Compound  Space group  Functional  Remark  Total-energy difference E − E_R3m [meV per atom]
AlSe  C2/m  r2SCAN-L  doubtful: it includes the strain energy of another functional's geometry  52.01
ordered ZnS0.5Se0.5  P3m1  PBEsol+U  -  2.74